Simulation summary

MACE-MPA-0 (machine-learned potential) predicts that Hf2VRu in P4/mmm (remark: not the ground state) has a lowest optical phonon at the zone centre (negative if imaginary) of 73.78 cm⁻¹.
MACE-MPA-0 (machine-learned potential) predicts that MnCr$_{2}$GeSe$_{6}$ in R3 has a lowest optical phonon at the zone centre (negative if imaginary) of 72.38 cm⁻¹.
SevenNet-l3i5+D3(BJ) (machine-learned potential) predicts that In$_{6}$GaSb$_{7}$ in R3 has a lowest optical phonon at the zone centre (negative if imaginary) of 33.39 cm⁻¹.
MACE-MPA-0 (machine-learned potential) gives VCo4Al3 in P4/mmm a lowest optical phonon at the zone centre (negative if imaginary) of 104.5 cm⁻¹.
PET-OMAD-S (machine-learned potential) gives Ir$_{2}$RhSe$_{8}$ in P$\bar{1}$ a lowest optical phonon at the zone centre (negative if imaginary) of 79.04 cm⁻¹.
PET-OMat-S (machine-learned potential) predicts that TiRuRhB in F$\bar{4}$3m has a lowest optical phonon at the zone centre (negative if imaginary) of 83.00 cm⁻¹.
r²SCAN gives SrVF$_{6}$ in Fm$\bar{3}$m (remark: doubtful: the run may have ended in a false, metastable or unconverged electronic or spin state) a lowest optical phonon at the zone centre (negative if imaginary) of -826.6 cm⁻¹.
MACE-MPA-0 (machine-learned potential) predicts that Ta8In in I4/mmm has a lowest optical phonon at the zone centre (negative if imaginary) of 57.29 cm⁻¹.
PBEsol predicts that BaAu$_{3}$Ni$_{2}$ in P6/mmm has a lowest optical phonon at the zone centre (negative if imaginary) of 68.70 cm⁻¹.
PET-OMat-S (machine-learned potential) gives Ga6NAs5 in P3m1 a lowest optical phonon at the zone centre (negative if imaginary) of 36.48 cm⁻¹.
PET-OMat-S (machine-learned potential) gives Au$_{3}$Cd$_{4}$ in Immm a lowest optical phonon at the zone centre (negative if imaginary) of 38.21 cm⁻¹.
PBEsol gives Ga$_{5}$N$_{2}$P$_{2}$As in Imm2 a lowest optical phonon at the zone centre (negative if imaginary) of 67.65 cm⁻¹.
PET-MAD-S 1.6 (machine-learned potential) gives Na$_{2}$ZnSiSe$_{4}$ in I$\bar{4}$2m a lowest optical phonon at the zone centre (negative if imaginary) of 62.09 cm⁻¹.
SevenNet-l3i5 (machine-learned potential) predicts that Ni$_{7}$Ge$_{3}$Si in P$\bar{6}$m2 has a lowest optical phonon at the zone centre (negative if imaginary) of 50.45 cm⁻¹.
PBEsol predicts that TiNi$_{6}$Bi in P4/mmm has a lowest optical phonon at the zone centre (negative if imaginary) of 91.12 cm⁻¹.
MACE-MPA-0 (machine-learned potential) predicts that ordered Ta$_{0.5}$Nb$_{0.5}$Mo in Pmmm (-3% (010) biaxial strain, out-of-plane dimension fixed) has a lowest optical phonon at the zone centre (negative if imaginary) of 167.0 cm⁻¹.